Crystal & Space group & Case & Theory & Remark & Result \\
\hline
reaction Ru(C6H6)(chd)* → Ru(cyclo[CH2CHCHCHCHCH])(C6H6)* + H* on Al-terminated RuAl(100) & - & chd: 1,3-cyclohexadiene & rev-vdW-DF2 & the barrier may be too low, as DFT didn't follow the whole path & transition-state C–H bond length for the bond being broken 1.58 Å; imaginary frequency of the transition state (magnitude, rigid slab) 709 cm⁻¹; transition-state net Bader charge of the adsorbate -1.51 e; ZPVE correction to the forward barrier height -0.19 eV \\
Cl-terminated m-HfO2(-111) (9.2 Cl nm⁻²) & - & reaction Hf* + 4 Cl* + 2 CH3OH(g) → Hf vacancy + HfCl2(OCH3)2(g) + 2 HCl(g) at a top Hf atom (originally bonded to 4 O and 3 Cl), surface area of 1.31 nm² per cell & ωB97M-V//r2SCAN+rVV10 & r2SCAN+rVV10 missed its lab check on which materials etch; includes the strain of a crowded layer; may include a rearrangement of the surface & total reaction energy per atom removed 1.97 eV \\
RhSi & P213 & Rh-Si divacancy & r2SCAN & this method missed its lab check on diffusion in compounds & effective defect formation energy in the stoichiometric compound at 300 °C 2.10 eV \\
(0001)-oriented wurtzite-phase ZnO, surface-hydroxylated to 5.6 bridging OH groups/nm² & - & surface O atom (bonded to H and Zn, and to Zn of the adsorbate; accepting an H bond from O; 0.6 Å above the adsorbate-free surface's top heavy atom) beside the adsorbed product of the step O-ZnEt* + O3 → O-Zn(CH2CH2-OOOH)* (earlier: ZnEt2 binds at O-H and loses Et as C2H6), surface coverage 0.92 nm⁻² & PBEsol ΔSCF on r2SCAN+rVV10 geometries & its lab check passed, but had no case like this; the slab has an unscreened polarization field; the slab's own field lowers the top's lines by roughly 0.2 eV against the substrate's; the product may have lower forms & O 1s XPS binding energy referred to the vacuum level of the surface before adsorption and calibrated to a single measured peak 534.93 eV; O 1s binding energy shift relative to the substrate peak 1.40 eV \\
gaseous GaH3(NHMe2) & - & name: (dimethylamine)trihydridogallium & CCSD(T)//ωB97X-D3(BJ) & not checked against measurements; the ion is at best metastable & anion VDE (anion is a weakly bound complex of fragments) 1.16 eV \\
tBuNH2 adsorbed on Si0.5Ge0.5(100)-(2×1), with one H on each dimer atom & - & coverage 0.82 × 10¹⁴ cm⁻², molecular state & RPBE-D3//r2SCAN+rVV10 & not checked against measurements; one random arrangement of the alloy & adsorption energy E_ads (negative = exothermic) -0.33 eV \\
product complex of the gas-phase silylation Ru(EtCp)(dmpd) + SiH4 → Ru(SiH3)(dmpd) + EtCpH & - & singlet; EtCpH: 1-ethylcyclopentadiene, dmpd: 2,4-dimethylpentadienyl & ωB97X-D3(BJ) & - & S − ΣS(free reactants) at 298 K, 1 bar -166.3 J/(mol K); additional inter-reactant C–Si bond distance 2.72 Å; Mayer bond order of the additional C–Si bond between the two reactants 0.14; Hirshfeld fragment charge (first reactant) 0.15 e \\
4H-SiC & - & N–N defect pair (N_i–N_C), 4H polytype, charge 0, Cs symmetry, atom: the other of the defect's two N, with 1 N and 2 Si as neighbours & r2SCAN & - & largest eigenvalue of the on-site force-constant matrix (all other atoms held fixed) 50.5 eV/Å²; on-site IFC (intermediate axis, other atoms fixed) 43.2 eV/Å²; smallest eigenvalue of the on-site force-constant matrix with all other atoms held fixed 5.96 eV/Å² \\
Si(100)-(2×1), with one H on each dimer atom & - & etch step (*O)(*Si)(*SiH)SiF + HF(g) + H2O(g) → (*Si)(*SiH)SiF2···*OH + H2O(g) (HF adding across the Si-O back bond, with H2O as the proton's relay; O inserted in one of its back bonds), 1.18 nm² cell & HSE06-D3(BJ)//r2SCAN+rVV10 with a CCSD(T) cluster correction & not checked against measurements; a better way to the gas may need less & desorption energy of the gas-phase product 0.69 eV \\
amorphous Ga2O3 & - & O atom (bonded to 3 Ga; 2.73 Å from the defect) at an O vacancy holding one H (charge +1; as H on metal; the missing O was bonded to 3 Ga; nearest metals Ga at 1.7 Å, Ga at 1.9 Å, Ga at 2.5 Å, Ga at 3.1 Å and Ga at 3.5 Å) & r2SCAN & such values missed their lab check; a learned potential made the glass & ¹⁷O QCC (C_Q) 6.14 MHz; quadrupolar asymmetry 0.45 \\
indium zinc oxide (amorphous, 1 In per 2 Zn) & - & O atom (bonded to 3 In and 1 Zn; 2.60 Å from the defect) at an O vacancy holding one H (charge -1; as H on metal; the missing O was bonded to 4 In; nearest metals In at 1.9 Å, In at 2.2 Å, In at 2.3 Å, In at 2.7 Å and Zn at 2.9 Å) & HSE06 on r2SCAN geometries & such values missed their lab check; a learned potential made the glass; it may ionize in a larger cell; metals trap two of the electrons, and in HSE06 such forms are almost never as stable as charge +1 & ¹⁷O QCC (C_Q) 2.21 MHz \\
the aqueous cleavage of the Si-O bond of Si(CH2Cl)(OH)2-OSiH3 (a cluster model of a low-k film or a silane's monolayer) by HF with H3O⁺ & - & 3 further explicit waters, etchant at 1 mol/L, its parts already together, associative path & ωB97M-V/C-PCM//B3LYP-D4 & this method missed its lab check & Δ‡G at 25 °C (greatest increase from the reactants or any preceding local minimum) 78.5 kJ/mol; base-10 logarithm of the per-bond Eyring rate in s⁻¹ at 25 °C and a pre-associated etchant concentration of 1 mol L⁻¹ -1.0 \\
unsaturated bond on a Si atom bonded to three C atoms, close to the interface of Al2O3 on 4H-SiC(0001) & - & 0.8 Å into the 4H-SiC from interface 1, the Si face, (0001), of 4H-SiC against Al2O3, total charge 0, reaction: Si-H → bare Si + H in a nearby bond & HSE06 + transition-state theory with a kT/h prefactor & one path at one site in one model; the bonds that change differ from those named; this method missed its lab check & log10(k_forward [s⁻¹]), ZPE included, at 125 °C -41.0; log10(k_forward [s⁻¹]), ZPE included, at 400 °C -18.7; base-10 logarithm of the reverse rate constant (s⁻¹) including zero-point energy at 125 °C 7.6; base-10 logarithm of the reverse rate constant (s⁻¹) including zero-point energy at 400 °C 10.0 \\
RhB & P63/mmc & - & r2SCAN+SOC & not checked against measurements & square of the intraband plasma energy along the a axis 20.8 eV²; ħ²ω_p² (Drude, E ∥ c) 27.5 eV² \\
wurtzite CdS & P63mc & interstitial Co & HSE06 & a lower state may be missing; a further charge may be stable; this method missed its lab check & highest stable charge state 2 e; lowest stable charge state 0.00 e \\
(110) facet of ZnF2 & - & reaction ZnI* + F* + HI(g) → ZnI2* + HF(g) at a top Zn atom (originally bonded to 5 F), surface area of 1.65 nm² per cell & HSE06-D3(BJ)//r2SCAN+rVV10 & not checked against measurements; a state may be metastable & reaction energy ΔE for taking up the ligand -0.33 eV \\